DFT results

crystal & space group & system & functional & remark & energy relative to the Immm order [meV/atom] \\
\hline
SiGe$_3$O$_8$ & Pmmm & - & GGA-PBE & - & 8.703 \\
SnHfSi$_2$O$_8$ & Cmmm & - & r²SCAN & doubtful: it includes the strain energy of another functional's geometry & 0.717 \\
Sn$_3$SiO$_8$ & Cmmm & - & PBE+D3(BJ) & doubtful: it includes the strain energy of another functional's geometry & -15.09 \\
Zr$_2$HfN$_3$ & C2/m & C2/m ordered phase & LDA & doubtful: it includes the strain energy of another functional's geometry & -0.729 \\
SnSi$_3$O$_8$ & Pmmm & - & SevenNet-l3i5+D3(BJ) (machine-learned potential) & - & 50.14 \\
GeSi$_3$O$_8$ & Pmm2 & - & revPBE & doubtful: it includes the strain energy of another functional's geometry & 4.220 \\
Sn3GeO8 & Pmmm & - & PW91 & doubtful: it includes the strain energy of another functional's geometry & 16.94 \\
PdLi$_2$O$_2$ & C2 & - & LDA & doubtful: it includes the strain energy of another functional's geometry & 94.46 \\
VTi$_2$CN$_2$ & C2 & C2 ordered phase & r²SCAN & doubtful: it includes the strain energy of another functional's geometry & -21.48 \\
SnGeSi$_2$O$_8$ & Cmmm & - & HSE06 & doubtful: it includes the strain energy of another functional's geometry & -4.503 \\